Computed values

* GeH(SiH3)2-H + OH⁻ (aqueous Ge-H cleavage, SiGe cluster model), 3 extra explicit H2O, [etchant] = 1 M, direct route, no adduct: ωB97M-V/C-PCM//B3LYP-D4 (remark: this method missed its lab check; ωB97M-V's barriers for Ge and SiGe are far above those from measured etch rates) Gibbs energy barrier at 25 °C (largest rise from the reactants or any minimum reached first) 128.1 kJ/mol, log10 of the Eyring rate per bond in s⁻¹ (25 °C, 1 mol/L of etchant) -9.6